Simulation summary

tetragonal ZrY2P3(1 0 0) (I4/mmm) (5.8 Å thin film) was studied in HSEsol+SOC, where its workfunction equals 3.7 eV.
Within WC, Mn substituting for Cr (site 1 of 2) in CaCrF5 (C2/m) (1 in 4) is found to have a net spin magnetisation per cell of 1 μB and a highest spin moment of any atom of 3.592 μB.
Within DFT-HSE06, niobium-site tantalum (site 2 of 2) in trigonal MoNb2Zr3N6 (P3m1) (substituted fraction x = 1/8) is found to have a density of electronic states g(E) within roughly 0.4 eV on either side of the Fermi level of 0.312 states/eV per atom.
The (100) surface of In5GaP6 (C2) (18.5 Å film) was studied in DFT (LDA) (remark: doubtful: it includes the strain energy of another functional's geometry), where its specific surface energy equals 0.8 J/m2.